Calculated properties

CrB-type HfAl (Cmcm)
functional: r2SCAN meta-GGA
shear modulus: 81 GPa
Young's modulus: 201 GPa

L12 hafnium trialuminide
functional: r2SCAN meta-GGA
shear modulus: 74 GPa
Young's modulus: 182 GPa

MgCdZn3Se5 (R3m)
functional: r2SCAN+rVV10
shear modulus: 22 GPa
Young's modulus: 59 GPa

tetragonal HgAl2S4 (#112)
functional: r2SCAN+rVV10
shear modulus: 23 GPa
Young's modulus: 58 GPa